We ran r2SCAN+rVV10 on tetragonal (P42/nmc) Hf0.5Zr0.5O2:Ag with Ag at a cation-site fraction of 6.25% and compensating V_O at an O-site fraction of 4.69% (σ = 0, single SQS configuration, Hf15Zr15Ag2O61) (remark: the tetragonal cell is distorted, and is tetragonal only on average) and found that its Born effective charge Z* of Ag (average) is 1.33 e, its Born effective charge Z* of Hf (average) is 5.21 e, its Born effective charge Z* of Zr (average) is 5.32 e and its Born effective charge Z* of O (average) is -2.63 e.